## BiAu3Te4 (I4/mmm, #139)
TM results
remark: doubtful: it includes the strain energy of another functional's geometry
formation energy: 0.05 eV/atom

## ordered Lu2In0.5Ga0.5N (P-6m2, #187)
HSE results
formation energy: -1.13 eV/atom

## HgPb3S4 (Pmm2, #25)
MS0 results
remark: doubtful: it includes the strain energy of another functional's geometry
formation energy: -0.34 eV/atom

## Pd9Ca2Sr (R-3m, #166)
r²SCAN results
remark: doubtful: it includes the strain energy of another functional's geometry
formation energy: -0.58 eV/atom

## BaSrGa4 (P2/m)
SevenNet-0 (machine-learned potential) results
formation energy: -0.50 eV/atom

## CoCr4Zr (P4/mmm, #123)
GGA-PBEsol results
remark: doubtful
formation energy: 0.19 eV/atom

## PtHf3Te8 (P-3m1, #164)
PET-MAD-S 1.6 (machine-learned potential) results
remark: doubtful: it includes the strain energy of another functional's geometry
formation energy: -0.86 eV/atom

## AlAu6Cu (P4/mmm, #123)
MACE-MPA-0 (machine-learned potential) results
formation energy: -0.11 eV/atom

## GaAgCuBO4 (I-4, #82)
GGA-PBEsol results
formation energy: -1.39 eV/atom

## VS2 (P63mc, #186)
rev-vdW-DF2 results
formation energy: -1.03 eV/atom

## TiGeSeTe3 (Cmc21, #36)
r²SCAN+D3(BJ) results
formation energy: -0.52 eV/atom

## SnNiAuAg (P3m1, #156)
MACE-MPA-0 (machine-learned potential) results
formation energy: 0.13 eV/atom

## SnNa2Te3 (Cmc21, #36)
GGA-PBEsol results
formation energy: -0.47 eV/atom

## Ti2FeIr2CuGa2 (P-4m2)
vdW-DF-cx results
remark: doubtful: it includes the strain energy of another functional's geometry
formation energy: -0.54 eV/atom

## SmFeGe (P4/nmm)
GGA-PBEsol results
formation energy: -0.47 eV/atom

## CdGePAs (Pc, #7)
r²SCAN results
formation energy: -0.15 eV/atom

## Rb2I3BrF2 (Amm2, #38), Amm2 chemical order, 0% hetero-pairs
LDA results
remark: doubtful: it includes the strain energy of another functional's geometry
formation energy: -1.60 eV/atom

## Zn3P2O8 (P-1, #2)
LDA results
remark: doubtful: it includes the strain energy of another functional's geometry
formation energy: -2.24 eV/atom
measured: Zn3P2O8 (phase not stated): formation enthalpy -2899.5 kJ/mol, or -2.3116 eV/atom (298 K)

## Ti5Ir6Cu (Immm)
GGA-PBEsol results
formation energy: -0.75 eV/atom

## PbZr4SiN2 (P2/m, #10)
GGA-PBEsol results
formation energy: -1.11 eV/atom

## BaPtIrSi2 (I-4m2)
PET-OMat-S (machine-learned potential) results
formation energy: -0.78 eV/atom

## RhNi3Cu3Al (R3m)
GGA-PBEsol results
formation energy: -0.08 eV/atom

## InCuIrTa (F-43m, #216)
SCAN results
remark: doubtful: it includes the strain energy of another functional's geometry
formation energy: -0.28 eV/atom

## SnHgLi2SSe3 (Cm, #8)
HSE results
remark: doubtful: it includes the strain energy of another functional's geometry
formation energy: -0.80 eV/atom

## Y2SeO5 (Aem2, #39)
rVV10 results
formation energy: -2.73 eV/atom

## Hg2PbSe2Te (Immm, #71)
GGA-PBEsol results
formation energy: -0.21 eV/atom

## Hf3B2 (P4/mbm, #127)
GGA-PBEsol results
formation energy: -0.49 eV/atom

## RaCaScSbO6 (F-43m)
r²SCAN results
formation energy: -2.87 eV/atom

## MgSbSe2I (C2/m, #12)
r²SCAN+D3(BJ) results
remark: doubtful: it includes the strain energy of another functional's geometry
formation energy: -0.90 eV/atom

## Cr2TaB4 (Immm, #71)
SCAN results
remark: doubtful: it includes the strain energy of another functional's geometry
formation energy: -0.50 eV/atom

## Pd3NbGe2 (P63/mmc, #194)
MACE-MPA-0 (machine-learned potential) results
formation energy: -0.41 eV/atom

## CaTa2Sb2O11 (Cm)
MS-B86bl results
remark: doubtful: it includes the strain energy of another functional's geometry
formation energy: -2.01 eV/atom